Computed values

Within HSE06, the complex formed by fluorine incorporated on the oxygen sublattice and phosphorus incorporated on the germanium sublattice (F_O–P_Ge) in alpha-quartz GeO2 [P3121] (remark: F_O–P_Ge(0) has rearranged away from the named sites) is found to have a total magnetization for charge state q = 0 of 0 μB.